Calculated properties

- initially clean asymmetric-dimer Si(100)-p(2×2) with HBr added to a coverage of 1.7 × 10¹⁴ cm⁻², recoil ejection of SiBr from the surface, kick along the outward normal to the group SiBr as a whole, which has 3 Si-Si bonds to the surface and whose Si lies 2.08 Å below the highest atom, 1.18 nm² cell at 0 K: r2SCAN molecular dynamics (remark: this method missed its lab check on differences between elements' cohesive energies; a weaker kick already tears the group apart; the threshold for a recoil of one of its atoms alone could be quite different) E_th for recoil ejection 18.4 eV, ratio of threshold recoil energy to frozen-atom removal energy 2.89
- initially clean Al(111) surface with H at a coverage of 1.2 × 10¹⁴ cm⁻², recoil ejection of AlH from the surface, kick along the outward normal to the group AlH as a whole, which has 9 Al-Al and 2 H-Al bonds to the surface and whose Al lies 0.86 Å below the highest atom, 0.83 nm² cell at 0 K: r2SCAN molecular dynamics (remark: this method missed its lab check on differences between elements' cohesive energies) threshold recoil energy (at which the Al leaves as Al) 4.51 eV